Ba2Bi4CaLi4Sr (C2/m) by PET-OMat-S (machine-learned potential) => compression modulus 28 GPa
F8Ge2Zr (C2/m), free-standing 2D crystal, 2-layer slab by r2SCAN+rVV10 => E_vac − E_CBM 2.42 eV
AgBaSn(100) (P4/nmm), thickness t = 12.2 Å by r2SCAN+SOC => surface energy per unit area 0.59 J m⁻²
LaNiP2Rh(100) (P4/nmm), thickness t = 6.1 Å by r2SCAN+rVV10 => surface energy per unit area 1.44 J m⁻²
Ca2O3S3Ti2 (Fmm2) by MACE-MPA-0 (machine-learned potential) (remark: doubtful: the cell and its end members may not have kept one structure) => mixing enthalpy with respect to I4/mcm CaTiO3 and I4/mcm CaTiS3 -28.20 meV/atom
As2Ga2InSb(010) (Cm), thickness t = 4.2 Å by optPBE-vdW => ionization potential (IP) 5.18 eV
ordered CdS0.5Se0.5 (Pmm2), neutral Cd vacancy defect (site 2 of 6), supercell size: 32 atoms, reference: pure elements by PET-OMat-S (machine-learned potential) => ΔE_f 3.76 eV
Cs2RbAsF6 (Fm-3m), (110) surface, 10.0 Å film by r2SCAN meta-GGA => surface energy per unit area 0.27 J m⁻²